Computed values

Cu<sub>3</sub>Ir<sub>3</sub>RuTe<sub>16</sub>Zn in R-3
functional: r²SCAN+rVV10
ΔE<sub>f</sub>: -0.20 eV atom⁻¹